Compound	Symmetry	Case	Method	Remark	Result
Al6P2As3Sb	Cm	-	DFT-LDA	-	harmonic average of the effective mass of holes over crystal directions 0.307 m0
rhombohedral molybdenum(IV) selenide	-	nanosheet, number of layers: 4	DFT-LDA	-	harmonic average of the effective mass of holes over crystal directions 0.940 m0
InGaAlAs<sub>3</sub>	Imm2	-	DFT (r2SCAN)	-	harmonic average of the effective mass of holes over crystal directions 0.157 m0
cubic barium titanium oxide	-	-	DFT (PBEsol)	doubtful	harmonic average of the effective mass of holes over crystal directions 1.137 m0
ordered In<sub>0.75</sub>Ga<sub>0.25</sub>Te	Pm	nanosheet, number of layers: 3	r2SCAN+rVV10	-	harmonic average of the effective mass of holes over crystal directions 1.244 m0
arsenic(III) telluride	C2/m	nanosheet, number of layers: 4	PBEsol+D3	doubtful	harmonic average of the effective mass of holes over crystal directions 0.722 m0
Mg3SeO6	R-3	-	DFT (PBEsol)	doubtful	harmonic average of the effective mass of holes over crystal directions 3.710 m0
ordered W<sub>0.5</sub>Mo<sub>0.5</sub>O<sub>3</sub>	Pmn2<sub>1</sub>	nanosheet, number of layers: 2	r2SCAN+rVV10	-	harmonic average of the effective mass of holes over crystal directions 1.157 m0
CuTe<sub>2</sub>Cl	P2<sub>1</sub>/c	-	DFT-LDA	doubtful	harmonic average of the effective mass of holes over crystal directions 1.379 m0
ordered InTe<sub>0.5</sub>Se<sub>0.5</sub>	Cm	nanosheet, number of layers: 2	rev-vdW-DF2	-	harmonic average of the effective mass of holes over crystal directions 1.547 m0
ordered GaSe<sub>0.75</sub>S<sub>0.25</sub>	Cm	nanosheet, 1 ML	GLLB-SC	-	harmonic average of the effective mass of holes over crystal directions 3.006 m0
BaPbZrSnO<sub>6</sub>	Pmm2	-	DFT (r2SCAN)	-	harmonic average of the effective mass of holes over crystal directions 0.706 m0
gallium monosulfide	P6<sub>3</sub>mc	nanosheet, number of layers: 3	DFT-LDA	-	harmonic average of the effective mass of holes over crystal directions 5.094 m0
2H-WTe2	P63/mmc	sheet, 4 layers	revPBE	-	harmonic average of the effective mass of holes over crystal directions 0.413 m0
lead(IV) fluoride	I4/mmm	-	SCAN	doubtful	harmonic average of the effective mass of holes over crystal directions 3.554 m0
Ag6AsPS8	Pm	-	DFT (PBEsol)	-	harmonic average of the effective mass of holes over crystal directions 0.823 m0; energy relative to the composition-weighted average of Ag<sub>3</sub>PS<sub>4</sub> and Ag<sub>3</sub>AsS<sub>4</sub> in their Pmn21 forms 1.183 meV per atom